[HSE06 hybrid DFT] Y2CuPdO6 (P21/c, monoclinic): calculated smallest valence-to-conduction band separation at the same k-point = 2.23 eV
[HSE06 hybrid DFT] MnP3O9 (Cc, monoclinic): calculated smallest valence-to-conduction band separation at the same k-point = 3.51 eV